Calculated properties

isolated system of one neutral cobalt atom and one neutral iridium atom, lowest-energy state found, with respect to the isolated atoms / scalar-relativistic ωB97M-V (remark: not checked against measurements; lacks spin-orbit coupling, which matters here) / interaction energy at a separation of 1.6 Å 5.293 eV / interaction energy at a separation of 1.8 Å 0.312 eV / interaction energy at a separation of 2 Å -1.263 eV
an isolated pair of neutral Xe and Pt atoms, lowest electronic state found, relative to the separate atoms / scalar-relativistic MP2 (remark: not checked against measurements) / interaction energy at a separation of 0.45 Å 6222.0 eV / interaction energy at a separation of 0.5 Å 4503.4 eV / interaction energy at a separation of 0.6 Å 2524.0 eV / interaction energy at a separation of 0.7 Å 1462.0 eV / interaction energy at a separation of 0.8 Å 878.8 eV / interaction energy at a separation of 0.9 Å 549.8 eV